Computed values

compound & space group & case & functional & remark & formation energy E_f [eV] \\
\hline
HfAg3S4 & P-43m & neutral S vacancy, 32-atom cell, from the pure elements & r²SCAN+SOC & doubtful: it includes the strain energy of another functional's geometry & 1.55 \\